DFT results

PBEsol+D3 predicts that Ga₂SSe₂ (Imm2) (+1% biaxial strain parallel to (001)) has a calculated electronic band gap of 1.17 eV. DD-RSH-CAM predicts that NaHS (sodium hydrogen sulfide) (P2₁/m) has a calculated electronic band gap of 5.63 eV. HSE06 predicts that InAl2GaAsBi3 (Pm) has a calculated electronic band gap of 0.00 eV. WC predicts that Ag4Zn2Al (Cmmm) has a calculated electronic band gap of 0.00 eV.